With r²SCAN+rVV10, we obtain for NbCoAs₂ (P6₃/mmc) a density of 8.13 g/cm³, a cohesive energy of 4.97 eV/atom and a states at Fermi level of 0.466 per eV per atom.

With r²SCAN+rVV10, we obtain for ordered Sb₂Se₂.₅S₀.₅ (P3̄m1) a density of 5.67 g/cm³, an energy above competing phases of 102 meV/atom and a cohesive energy of 2.97 eV/atom.

With r²SCAN, we obtain for Y₂IrO₅ (P1̄) a density of 6.99 g/cm³, an energy above competing phases of 52 meV/atom and a cohesive energy of 6.44 eV/atom.

Calculations on Sn₂GeO₄ (Pbam) with r²SCAN+rVV10 yield a density of 5.71 g/cm³, an energy above competing phases of 112 meV/atom and a cohesive energy of 4.76 eV/atom.

Calculations on Na₄InO₂F₃ (R3̄m) with r²SCAN yield a density of 4.05 g/cm³, an energy above competing phases of 0 meV/atom and a cohesive energy of 4.03 eV/atom.

Calculations on W₃BC₂ (P6̄m2) with r²SCAN yield a density of 15.12 g/cm³, an energy above competing phases of 186 meV/atom, a cohesive energy of 7.61 eV/atom and a states at Fermi level of 0.37 per eV per atom.

With r²SCAN+rVV10, we obtain for BeSnBi2 (I-42d) a density of 7.45 g/cm³, an energy above competing phases of 169 meV/atom, a cohesive energy of 2.94 eV/atom and a states at Fermi level of 0.01 per eV per atom.

With HSE, we obtain for Ba₂La₄Al₃Ti₂WO₁₈ (P3̄) a density of 6.94 g/cm³.

Calculations on DyFeC (P42/mmc) with r²SCAN yield a density of 8.05 g/cm³, an energy above competing phases of 24 meV/atom and a states at Fermi level of 0.10 per eV per atom.

With r²SCAN+rVV10, we obtain for Zn₂Sc₂S₅ (R3̄m) a density of 3.28 g/cm³ and a cohesive energy of 4.51 eV/atom.

With r²SCAN, we obtain for Sr₂Ca₂MnTiGe₂O₁₂ (P1) a density of 5.28 g/cm³, an energy above competing phases of 52 meV/atom and a cohesive energy of 5.60 eV/atom.

Calculations on MnGa₂ (P4/mmm) with r²SCAN yield a density of 6.71 g/cm³, an energy above competing phases of 25 meV/atom, a cohesive energy of 3.13 eV/atom and a states at Fermi level of 0.38 per eV per atom.

With r²SCAN, we obtain for Li₃O (P4/nmm) a density of 1.38 g/cm³, an energy above competing phases of 22 meV/atom, a cohesive energy of 3.36 eV/atom and a states at Fermi level of 0.13 per eV per atom.

Calculations on Hf₃B (Pmn2₁) with r²SCAN yield a density of 12.86 g/cm³, an energy above competing phases of 7 meV/atom, a cohesive energy of 6.71 eV/atom and a states at Fermi level of 0.40 per eV per atom.

With r²SCAN, we obtain for Sr₅C₂Te (Cm) a density of 3.19 g/cm³, an energy above competing phases of 39 meV/atom, a cohesive energy of 3.85 eV/atom and a states at Fermi level of 0.28 per eV per atom.

Calculations on Sc2WTe5 (P1) with r²SCAN+rVV10 yield a density of 6.61 g/cm³, an energy above competing phases of 47 meV/atom, a cohesive energy of 4.57 eV/atom and a states at Fermi level of 0.23 per eV per atom.

With r²SCAN, we obtain for UTi (P6/mmm) a density of 13.10 g/cm³, an energy above competing phases of 20 meV/atom, a cohesive energy of 5.13 eV/atom and a states at Fermi level of 1.11 per eV per atom.

With r²SCAN, we obtain for Co₄Zn₅ (I4/mmm) a density of 8.36 g/cm³, an energy above competing phases of 83 meV/atom, a cohesive energy of 2.90 eV/atom and a states at Fermi level of 0.47 per eV per atom.

With r²SCAN, we obtain for Y₃ScSi₃ (P2₁/c) a density of 4.16 g/cm³, an energy above competing phases of 18 meV/atom, a cohesive energy of 5.18 eV/atom and a states at Fermi level of 0.40 per eV per atom.

Calculations on Li2Ba4Hf5Ta6O23 (P-3m1) with r²SCAN yield a density of 9.18 g/cm³, an energy above competing phases of 82 meV/atom and a cohesive energy of 7.02 eV/atom.

With r²SCAN, we obtain for Sn₃VO₅ (Pmmn) a density of 5.86 g/cm³, an energy above competing phases of 38 meV/atom and a cohesive energy of 4.98 eV/atom.

Calculations on HfTe₃ (P2₁/m) with rev-vdW-DF2 yield a density of 8.10 g/cm³, an energy above competing phases of -6 meV/atom and a states at Fermi level of 0.33 per eV per atom.

Calculations on WMnFe₃Ge (Amm2) with r²SCAN+rVV10 yield a density of 10.31 g/cm³, a cohesive energy of 5.11 eV/atom and a states at Fermi level of 0.612 per eV per atom.

Calculations on Cu2SiO4 (R-3) with r²SCAN+U yield a density of 4.64 g/cm³ and an energy above competing phases of 117 meV/atom.

With r²SCAN, we obtain for CdPo (F-43m) a density of 6.93 g/cm³, an energy above competing phases of -220 meV/atom, a cohesive energy of 1.99 eV/atom and a states at Fermi level of 0.00 per eV per atom. Measurements on it find a density of 7.2 g/cm³ (sphalerite).

With r²SCAN, we obtain for Sr₃NiZn₂Sb₄ (P1̄) a density of 5.75 g/cm³, an energy above competing phases of 89 meV/atom, a cohesive energy of 3.06 eV/atom and a states at Fermi level of 0.20 per eV per atom.

With r²SCAN+rVV10, we obtain for Ir2OS3 (Cm) a density of 8.81 g/cm³, an energy above competing phases of 106 meV/atom and a cohesive energy of 5.10 eV/atom.

With GGA-PBEsol, we obtain for Ti5Co2AlC5 (P4/mmm) a density of 5.49 g/cm³, an energy above competing phases of 43 meV/atom and a states at Fermi level of 0.37 per eV per atom.

Calculations on ScGa3O3 (P-31m) with r²SCAN yield a density of 4.62 g/cm³, a cohesive energy of 4.84 eV/atom and a states at Fermi level of 0.086 per eV per atom.

Calculations on ZnIrCl₅ (C2/c) (nonmagnetic calculation) with r²SCAN+U+rVV10 yield a density of 4.83 g/cm³.

Calculations on CuInZrTe₄ (Pm) with r²SCAN+rVV10 yield a density of 5.88 g/cm³, an energy above competing phases of 128 meV/atom, a cohesive energy of 3.77 eV/atom and a states at Fermi level of 0.21 per eV per atom.

Calculations on Ba₂NiRuTe₆ (P2/m) with r²SCAN yield a density of 6.13 g/cm³, a cohesive energy of 3.82 eV/atom and a states at Fermi level of 0.298 per eV per atom.